Formula, Space group, System, Theory, Remark, Result
the gas-phase abstraction Si(CH3)4 + Cl → Si(CH2)(CH3)3 + HCl, -, -, PBE0-D3(BJ)//ωB97X-D3(BJ), -, reaction enthalpy at 298 K -11.2 kJ/mol
gaseous Si(O)MeCl, -, name: chloro(methyl)oxosilicon, binary-encounter-Bethe (BEB) theory on G0W0 levels//ωB97X-D3(BJ), not checked against measurements, electron energy at the peak of the ionization cross section 75 eV
In-Ga-O in the amorphous phase (In:Ga at. ratio 1:2), -, "Ga atom (neighbours O at 1.81, 1.82, 1.85 and 1.87 Å; nearest metal Ga at 3.14 Å; 2.42 Å from the defect) at interstitial H (charge +1; as a hydroxyl; nearest metals Ga at 2.4 Å, Ga at 2.5 Å, In at 3.0 Å, Ga at 3.2 Å and Ga at 3.3 Å)", HSE06 on r2SCAN geometries, such values missed their lab check; a learned potential made the glass; includes a lasting rearrangement of the glass, quadrupole coupling C_Q of ⁷¹Ga 9.9 MHz; field-gradient asymmetry η 0.73
"CH2CHCH on δ-Ni2Si(100) in the b < a < c setting, Ni-terminated, precovered with Si (11.5 nm⁻²)", -, 1.05 nm² cell, optB88-vdW//rev-vdW-DF2, the same calculation in rev-vdW-DF2 missed its lab check on clean surfaces; the surface itself rearranges, formation energy (against CH4(g) and H2(g)) 2.08 eV; change in adsorption energy from the clean surface (positive if weaker) -0.79 eV
"Si0.5Ge0.5(100) with all dimers as OH–Si–Ge–H, alternating in orientation along the row", -, "C atom (in C2H5; bonded to 2 H and C, and to Si of the surface) of reacted AlEt3 (split into C4H11AlO (with OH from the slab, with no bond to the surface) and C2H5 (on Si)), coverage 0.82 per nm²", r2SCAN on r2SCAN+rVV10 geometries, one random arrangement of the alloy; other products may be lower, "Bader charge of C (ground state) -0.63 e; Bader charge of C (with the core hole, counting its charge) -1.36 e; adsorbate's gain of Bader electrons with the core hole (which overstates the charge transfer) 0.28"
the reaction Ru(C2H5)Cl3* → Ru(C2H4)Cl3* + H* on Al/Ru-terminated RuAl(110), -, -, r2SCAN+rVV10//rev-vdW-DF2, this method puts whole depositions too far uphill; the slab's lower magnetic state isn't used, reaction energy (each species adsorbed separately) -0.35 eV
monoclinic ZrO2, P21/c, "Ga(Zr) center, net spin 2 μB at charge +1 and 1 μB at charge 0, in a metastable form at charge +1", r2SCAN meta-GGA, "the same atoms are lower as another defect; one charge would lose its carrier to a band; the host also self-traps holes; from an extrapolated curve; such barriers missed their lab check, and real ones can be far lower", classical capture barrier from the configuration-coordinate curves (hole capture at charge 0) 0.20 eV; Marcus capture barrier (hole capture at charge 0) 0.20 eV
"hydrated HF and H3O⁺ cleaving the Ge-Ge bond of GeH(GeH3)2-GeH3, a cluster model of Ge", -, "3 further explicit waters, etchant at 1 mol/L, its parts already together, dissociative path", r2SCAN-D4/SMD//B3LYP-D4, this method missed its lab check; a structure keeps a stray imaginary mode, Gibbs energy of the reactant complex relative to the separated reactants (25 °C) 29.3 kJ/mol
Rh, Fm-3m, "cleavage along a (111) plane decorated with C interstitials, 4.0 C per nm² or 1 per 4 primitive cells of the plane, neutral cell, cut between atomic planes 2.19 Å apart", RPBE on rescaled r2SCAN geometries, not checked against measurements; may be of another magnetic state, "change in the relaxed work of separation per C atom (its segregation energy from the crystal to the new surface, negative if it embrittles) -0.63 eV; relative change in the relaxed work of separation (from the pure crystal's) -10.7 %; relaxed work of separation (both faces together) 3.26 J/m²"
an N vacancy near the interface of pseudomorphic Al0.5Ga0.5N on GaN(0001), -, "1.6 Å into the GaN from interface 1, the Ga face, (0001), of GaN against Al0.5Ga0.5N, at a site bonded to 4 Ga", TASK, one site in one model; shallow levels aren't counted, stable charge with the Fermi level at the VBM of GaN 1 e; stable charge with the Fermi level at the CBM of GaN -1 e
pristine AlN(11-20), -, "neutral Be atom on Al's site, 1.07 nm² cell", r2SCAN+rVV10, includes a rearrangement of the surface; charges from the smooth valence density, Bader charge of the Be atom (in the top atomic layer) 1.69 e; Bader charge of the Be atom (in the second atomic layer) 1.71 e; Bader charge of the Be atom (in the third atomic layer) 1.71 e; Bader charge of the Be atom (in the fourth atomic layer) 1.70 e; Bader charge of the Be atom (in the fifth atomic layer) 1.70 e
bare TiN (100) substrate, -, "Zr atom (in C6H18N3Zr; bonded to 3 N, and to N of the surface) of the adsorbed product of the step Zr(NMe2)4 → Zr(NMe2)3* + NMe2*, coverage 0.86 per nm²", PBEsol ΔSCF on r2SCAN+rVV10 geometries, "its lab check passed, but had no case like this; the program warned about the relaxation's electronic state; its calibration, in a metal, may not carry over; the product may have lower forms; less sure for a transition metal in a compound", "core-level Zr 3d5/2 binding energy (from the Fermi level, calibrated to one measured line) 179.88 eV"
amorphous In-Ga-Zn oxide (In:Ga:Zn = 5:1:6), -, "In atom (bonded to 5 O; 2.63 Å from the defect) at an O vacancy with one H 2.1 Å away (charge -1; as H on metal; the missing O was bonded to 2 In and 2 Zn; the metals nearest to the vacant site are In at 1.4 Å, Zn at 2.2 Å, Zn at 2.6 Å, Zn at 2.7 Å and In at 2.7 Å)", LAK on r2SCAN geometries, "such values missed their lab check, which had only other elements; a learned potential made the glass; the structure isn't a minimum in HSE06; it may ionize in a larger cell; metals trap two of the electrons, and in HSE06 such forms are almost never as stable as charge +1", quadrupole coupling C_Q of ¹¹⁵In -223 MHz
"initially bare anatase TiO2(001), after replacing 5.5 O per nm² by 2 F each", -, "removal of one surface atom as TiF4(g), 1.28 nm² cell", HSE06//r2SCAN+rVV10, not checked against measurements; an upper bound; the starting surface has a lower form, "removal energy (at the easiest site found, with any ligands taken from the surface) 2.62 eV"
3C-SiC, F-43m, "Fe(Si) center, 3C polytype, charge +2, spin 1, about Td symmetry, nucleus: Si with 4 C at 1.88 to 1.90 Å, 6.17 Å from the atom with the most spin, mean of 12 alike", HSE06 hybrid DFT, may be spin-contaminated, net spin on the atom (in its Voronoi cell) -0.001 electrons; net p spin on the atom (in its PAW sphere) -0.001 electrons; net d spin on the atom (in its PAW sphere) -0.001 electrons
a-In–Ga–Zn–O with cation ratio In:Ga:Zn = 2:3:1, -, "Zn atom (bonded to 5 O; to 4 O without the defect; 2.61 Å from the defect) at interstitial H (charge +1; as a hydroxyl; nearest metals Ga at 2.5 Å, Zn at 2.6 Å, Zn at 2.8 Å, In at 2.9 Å and In at 2.9 Å)", r2SCAN meta-GGA, "not checked against measurements; a learned potential made the glass; without the cell's charged background, about 0.2 eV higher per unit of positive charge; with the core hole its sign may differ", initial-state Zn 1s binding-energy shift (relative to its element's mean in the defect-free film) 0.24 eV; initial-state Zn 1s binding-energy shift (relative to the same atom without the defect) 0.21 eV
MoN, Pnma, "additional atom of cadmium, having taken the site of one Mo, which it pushed off", r2SCAN meta-GGA, -, Bader charge of Cd 0.91 e; magnetic moment of Cd 0 μB; relaxation volume 29.0 Å³; shortest Cd-N distance 2.27 Å; shortest Cd-Mo distance 2.77 Å
HfO2, P42/nmc, Ag(Hf) center, r2SCAN meta-GGA, the spin is unsure, "local moment on the Ag atom (charge -4, in its PAW sphere) 0.01 μB"
"Si3N4 (amorphous, surface F: 4.3 nm⁻², surface NH: 4.3 nm⁻²)", -, "etch step (*N)2(*NH)SiF + HF(g) → (*N)(*NH)SiF2 + *NH (HF breaking the Si-N back bond (to *N)), at the Si that starts bonded to F at 1.59, N at 1.69, N at 1.80 and N at 1.84 Å, whose 1.80 Å bond breaks, 1.16 nm² cell", transition-state theory on r2SCAN+rVV10, "this method missed its lab check on barriers; its edge-sharing tetrahedra may be unusually reactive; one patch of a glass that a learned potential made; one site of one small amorphous model; the surface is metastable, as it has a lower form", "log10 of the rate of crossing the barrier in s⁻¹ (from the gas at 1 Torr, per free site, 25 °C) -8.8; log10 of the rate of crossing the barrier in s⁻¹ (from the gas at 1 Torr, per free site, 250 °C) -4.2; log10 of the rate of crossing the barrier in s⁻¹ (from the gas at 1 Torr, per free site, 600 °C) -1.6; log10 of the rate constant of crossing the barrier in s⁻¹ (from the adsorbed state, 25 °C) -6.9; log10 of the rate constant of crossing the barrier in s⁻¹ (from the adsorbed state, 250 °C) 1.1; log10 of the rate constant of crossing the barrier in s⁻¹ (from the adsorbed state, 600 °C) 5.3"
hydrogen interstitial (H_i) in the vicinity of the interface between HfO2/SiO2 and Si0.75Ge0.25(001) coherently strained to silicon, -, "0.0 Å into the Si0.75Ge0.25 from interface 1, the upper (001) face of Si0.75Ge0.25 against SiO2, bonded to 1 Ge + 1 Si at charge +1, bonded to 1 Si at charge -1", HISS, one site in one model; the same calculation in HSE06 missed its lab check, transition level above valence band of Si0.75Ge0.25 (+1/0) 0.60 eV; transition level above valence band of Si0.75Ge0.25 (0/-1) 1.01 eV
CoSi2, Fm-3m, "vacancy-mediated migration of calcium, on Si's site, paired with a vacancy of Si", optB86b-vdW on r2SCAN geometries, not checked against measurements; an upper bound; activation energies built on it missed their lab check, migration barrier (in all three dimensions) 3.11 eV
F-43m AlSb containing 5.4×10²⁰ cm⁻³ of Ge_Sb defects (3.12% of Sb sites), -, "periodic array of neutral dopants, at the undoped r2SCAN+rVV10 lattice, no spin-orbit coupling", HSE06 on r2SCAN geometries, not checked against measurements, number of free holes per dopant 1; theoretical band gap of the undoped host 1.739 eV
zinc blende InP, F-43m, "H(i)–B(In) pair, charge -1, C3v symmetry, local vibrational mode: the 5th highest of 7 found about its light atoms, mostly of atoms other than the defect's H and B, degenerate, in a phonon gap", r2SCAN meta-GGA, "its lab check passed, but had no case like this; the defect has a further local mode, which wasn't calculated", harmonic wavenumber 283 cm-1
Ga-Zn-O in the amorphous phase (Ga:Zn at. ratio 1:5), -, "defect-free, quenched sample 4", LAK ΔSCF on r2SCAN geometries, such values missed their lab check; a learned potential made the glass, change in the mean binding-energy difference O 1s less Ga 2p (relative to crystalline β-Ga2O3) -0.16 eV; change in the mean binding-energy difference O 1s less Zn 2p (relative to crystalline ZnO) -0.28 eV